Calculated properties

Formula & Symmetry & System & Functional & Remark & Result \\
\hline
baddeleyite-type HfO$_2$ & - & point defect $\mathrm{Cu_{i}}$, total spin moment of 1 μB in the +2 charge state and 0 μB in the +1 charge state & HISS & the host also self-traps holes; such values missed their lab check & vertical emission energy if radiative (hole capture at charge +1) 0.94 eV; vertical photoionization energy (hole release from charge +2) 4.56 eV \\
4H-SiC & #186 & point defect $\mathrm{Cd_{Si}}$, Si(h) site, total magnetization 2 μ_B (q = 0) and 1 μ_B (q = -1) & DD-r²SCAN & such values missed their lab check & vertical emission energy if radiative (electron capture at charge 0) 2.07 eV; vertical photoionization energy (electron release from charge -1) 2.71 eV; vertical emission energy if radiative (hole capture at charge -1) 0.79 eV; vertical photoionization energy (hole release from charge 0) 1.43 eV \\